Calculated properties

When a (011)-oriented Cu₂Mn(AsO₄)₂ surface (P1̄, #2) is calculated with r2SCAN+U, the ionization potential is 6.7 eV.